{"compound": "lithium niobium chloride LiNbCl6", "space_group": "R-3", "method": "PW91", "formation energy per atom [eV atom⁻¹]": -1.44}
{"compound": "Mg3S2Se", "space_group": "I-4m2", "method": "DFT (PBEsol)", "formation energy per atom [eV atom⁻¹]": -1.34}
{"compound": "rock-salt TaC", "space_group": "Fm-3m", "method": "rSCAN", "formation energy per atom [eV atom⁻¹]": -0.76, "experimental value": "formation enthalpy = -142 kJ/mol (298 K)"}
{"compound": "TiHfCN", "space_group": "I-4m2", "method": "r2SCAN meta-GGA", "formation energy per atom [eV atom⁻¹]": -1.57}
{"compound": "La2TiVS6", "space_group": "Fm-3m", "method": "DFT (PBE)", "remark": "doubtful: it includes the strain energy of another functional's geometry", "formation energy per atom [eV atom⁻¹]": -1.51}
{"compound": "LuYO3", "space_group": "P3m1", "method": "DFT (PBE)", "formation energy per atom [eV atom⁻¹]": -3.49}
{"compound": "intermetallic LiAg2Al", "space_group": "Fm-3m", "method": "DFT (PBEsol)", "formation energy per atom [eV atom⁻¹]": -0.26}
{"compound": "NbTiCN", "space_group": "R3m", "method": "PET-OMat-S (machine-learned potential)", "formation energy per atom [eV atom⁻¹]": -1.07}